compound & symmetry & functional & E$_{form}$ [eV/atom] \\
\hline
Mg2Y2MnS6 & C2/m & r2SCAN & -1.88 \\